{"formula": "diamond-cubic Ge", "sg": "Fd-3m", "case": "O on Ge's site, net spin 0 μB at charge 0 and 1 μB at charge -1", "xc": "r2SCAN", "remark": "it has rearranged away from the named sites; depends on the cell's size; such values missed their lab check", "emission linewidth at 0 K for electron capture by the 0 charge state [eV]": 0.07, "photoluminescence linewidth at 0 K for recombination of a valence-band hole with the defect in charge state -1 [eV]": 0.05}
{"formula": "OH-terminated wz-CoO(0001), 5.7 bridge-bonded OH per nm², a model for cobalt's native oxide", "case": "reaction [C5H7O2]* + Ru(tmm)(CO)3 → [C5H7O2]Ru(tmm)(CO)2* + CO (Ru(tmm)(CO)3 = tricarbonyl(trimethylenemethane)ruthenium) at a full inhibitor layer of acetylacetone (enol) (bound by Hacac + OH* → C5H7O2* + H2O; 2.8 per nm²), less one molecule per cell,, A = 1.40 nm², P = 10 Pa", "xc": "transition-state theory on rev-vdW-DF2//r2SCAN+rVV10", "remark": "not checked against measurements; a higher saddle may lie on the way; this method nearly closes the oxide's gap; with estimated vibrations", "log10 of the rate constant from the adsorbed state in s⁻¹ at 250 °C": -12.0}
{"formula": "bare Si(100) slab with p(2×2) buckled dimer rows", "case": "etch step (*Si)2(*SiCl)SiCl → (*Si)2SiCl2 + *Si (Cl moving from its neighbour; once the site has reacted with 1 Cl2), cell area 1.18 nm²", "xc": "transition-state theory on rev-vdW-DF2//r2SCAN+rVV10", "remark": "r2SCAN+rVV10 missed its lab check on barriers", "log10(k/s⁻¹) for barrier crossing at 25 °C": -14.6, "log10(k/s⁻¹) for barrier crossing at 250 °C": -2.8, "log10(k/s⁻¹) for barrier crossing at 600 °C": 3.5}
{"formula": "amorphous InGaZnO4 of low density (5.53 g/cm³)", "case": "Ga atom (bonded to 4 O at 1.80 to 1.89 Å) (the lower in coupling of 2 such), defect-free, quenched sample 5", "xc": "r2SCAN with semicore states", "remark": "such values missed their lab check; a learned potential made the glass", "quadrupole interaction constant C_Q of the ⁷¹Ga nucleus [MHz]": 22.7}
{"formula": "Pca2₁ Hf0.5Zr0.5O2 with 6.25% Sc on cation sites, compensated by vacancies on 1.56% of O sites", "case": "(111) epitaxial film, biaxial strain of 0%, alloy modelled by one Hf15Zr15Sc2O63 SQS, spatially uniform switching where the spacer layers turn polar and the polar layers turn into spacers", "xc": "PBEsol", "remark": "not checked against measurements", "barrier height for polarization switching [meV per formula unit]": 50.8, "energy difference between the reversed and initial states at fixed dopant positions [meV per formula unit]": 13.4, "Ps = ΔP/2 along the c axis [μC/cm²]": 50.6}
{"formula": "clean Cu2O(111)", "case": "ordered monolayer of the thiol C6HF5S (R-SH → RS* + H*, R = pentafluorophenyl, H* on a surface anion)", "xc": "rev-vdW-DF2", "remark": "not checked against measurements; a non-stoichiometric surface may be more stable; a small difference, which magnifies errors; at one density or more, the molecules pull a cation off the surface, and may etch it; at one density or more, includes a rearrangement of the surface", "grafting energy per additional molecule between grafting densities of 2.15 and 3.23 nm⁻² (negative = favourable) [eV]": -1.9}
{"formula": "W (tungsten)", "sg": "Im-3m, cubic", "case": "free-standing (111) slab, 0.73 nm thick,, 8 ML, T = 300 K, I ∥ [1-21]", "xc": "PBEsol on rescaled r2SCAN geometries", "remark": "not checked against measurements; functionals differ widely on its moments", "ballistic Landauer conductance per unit width at μ − EF = -0.2 eV [G₀/nm]": 4.29, "ballistic Landauer conductance per unit width at μ − EF = -0.1 eV [G₀/nm]": 5.26, "ballistic Landauer conductance per unit width at μ − EF = +0.1 eV [G₀/nm]": 6.13, "ballistic Landauer conductance per unit width at μ − EF = +0.2 eV [G₀/nm]": 4.94}
{"formula": "HCO/Mo(110) with 1.7 preadsorbed C6H5C2H5 per nm²", "case": "1.75 nm² cell, PhEt: ethylbenzene", "xc": "RPBE//rev-vdW-DF2", "remark": "the same calculation in rev-vdW-DF2 missed its lab check on clean surfaces; the search may have missed a lower arrangement of the layer", "formation energy referenced to gas-phase CH4, H2O and H2 [eV]": 1.04}
{"formula": "TiAl3 (titanium trialuminide)", "sg": "I4/mmm, tetragonal", "case": "interstitial N diffusion", "xc": "PBEsol on rescaled r2SCAN geometries", "remark": "not checked against measurements", "migration energy Em within the (001) plane excluding ZPE [eV]": 1.54, "diffusion barrier in the (001) plane with r2SCAN zero-point correction [eV]": 1.52}
{"formula": "Ti5Si3 (pentatitanium trisilicide)", "sg": "P63/mcm, hexagonal", "case": "vacancy-mediated Ag diffusion, replacing titanium, paired with a vacancy on the Ti sublattice, rich limits from elemental solids or vacancy formation energy falling to zero, secondary compounds ignored", "xc": "r2SCAN", "remark": "this method missed its lab check; diffusion in real samples may be far faster", "activation energy of diffusion with equilibrium vacancies, Ti-rich [eV]": 5.43, "activation energy of diffusion with equilibrium vacancies, Si-rich [eV]": 4.13}
{"formula": "gaseous CoCl(CO)3⁺", "case": "quartet, cation of: tricarbonylchlorocobalt", "xc": "B2GP-PLYP-D3(BJ)//ωB97X-D3(BJ)", "remark": "a ground state's spin is unsure", "electronic energy of the doublet relative to the quartet [eV]": 0.02}
{"formula": "gaseous TiOBr", "case": "name: bromooxotitanium", "xc": "ωB97M-V without VV10//ωB97X-D3(BJ)", "molecular dipole moment [D]": 4.23}